| Crystal | Symmetry | Method | Remark | Alloy formation enthalpy from the Cm parent compounds BeMg3SeTe3 and BeMg3SeS3 [meV per atom] |
|---|---|---|---|---|
| monoclinic BeMg3SeTe2S | Cm, No. 8 | DFT (PBEsol) | doubtful: the cell and its end members may not have kept one structure | 82.84 |